Calculated properties

[r²SCAN] amorphous In-Ga-Zn oxide (In:Ga:Zn = 5:1:6), O atom (bonded to 4 In; 2.27 Å from the defect) at an O vacancy (charge +2; the missing O was bonded to 3 In; nearest metals In at 2.1 Å, In at 2.3 Å, In at 2.4 Å, In at 3.0 Å and In at 3.2 Å) (remark: not checked against measurements; a learned potential made the glass; without the cell's charged background, about 0.2 eV higher per unit of positive charge; with the core hole its sign may differ): initial-state O 1s binding energy relative to the average for oxygen in the defect-free film = 0.56 eV, initial-state oxygen 1s core-electron binding energy minus that of the same atom without the defect = 0.69 eV
[binary-encounter-Bethe (BEB) theory on Hartree-Fock orbitals with an ωB97M-V threshold] gaseous Mn(SiH3)(CO)4, name: tetracarbonyl(silyl)manganese (remark: not checked against measurements): ⟨σ_ion v⟩ for Maxwellian electrons at kT_e = 2 eV = 4.1e-16 m³/s, ⟨σ_ion v⟩ for Maxwellian electrons at kT_e = 3 eV = 2.9e-15 m³/s, ⟨σ_ion v⟩ for Maxwellian electrons at kT_e = 5 eV = 1.8e-14 m³/s, ⟨σ_ion v⟩ for Maxwellian electrons at kT_e = 10 eV = 1e-13 m³/s
[HSE06 (partly with r²SCAN force constants) + T-matrix and Boltzmann transport] zinc-blende InAs, Mn_In, charge -1, 5 unpaired electrons, no free-carrier scattering, 1e20 defects/cm³ (remark: the same calculation in r2SCAN missed its lab check on dopants that give free carriers; the defect's scattering is probably a little low; leaves out scattering by the defect's spin or reorientation; the change in the bonds probably reaches beyond the atoms calculated): lattice thermal conductivity at 300 K with defect scattering from force-constant changes only = 21.9 W m⁻¹ K⁻¹
[HSE06//r²SCAN+rVV10] surface obtained from hydroxylated MgO(111) (13.1 bridging OH per nm²) by 3.3 OH-to-F substitutions per nm², 0.92 nm² cell: surface-modification-induced change in vacuum level relative to the electrostatic potential at the slab center = 0.89 eV
[HSE06] interstitial Si near the interface of Si4O5N2 on Si(001), 4.4 Å into the amorphous Si4O5N2 from interface 1, bonded to 1 N + 1 O at charge +2, bonded to 1 H + 1 N + 1 O + 1 Si at charge 0 (remark: one site in one model; the defect moves or rebonds away from this site): net magnetic moment (spin only) in charge state 0 = 0.00 Bohr magnetons, nearest-neighbor distance of the Si atom, to H, charge state 0 = 1.472 angstrom, net atomic charge on the Si atom from IAO population analysis, charge state 0 = 0.95 e
[harmonic transition-state theory on optB88-vdW//rev-vdW-DF2] reaction Ni(EtCp)2* → Ni(cyclo[C(CHCH3)CHCHCHCH])(EtCp)* + H* on Al/Ni-terminated NiAl(110) (remark: the same calculation in rev-vdW-DF2 missed its lab check on barriers; an adsorbate's ring lies on the surface, and has nearly left its metal): log10 of the reverse rate constant in s⁻¹ at 300 °C, per site at unit coverages = 4.3
[r²SCAN+rVV10//rev-vdW-DF2] the reaction SiHCl3* → SiHCl2* + Cl* on Si-terminated MnP-type RhSi(011) (axes b < a < c) precovered with 20.2 Rh per nm², 1.58 nm² cell (remark: the same calculation in rev-vdW-DF2 missed its lab check on clean surfaces' barriers; the clean surface's value is doubtful; the saddle is mainly another motion than the bond's breaking): TS energy shift, covered minus clean surface, gas-referenced = -0.59 eV
[PBEsol on HSE06 geometries] monoclinic HfO₂ in P2₁/c, monoclinic, Ba_Hf-W_Hf associate, charge -1, spin 1/2, about C1 symmetry, nucleus: Hf with 7 O at 2.06 to 2.19 Å, 3.24 Å from the atom with the most spin: integrated spin magnetization in the atom's Voronoi volume = 0.006 electrons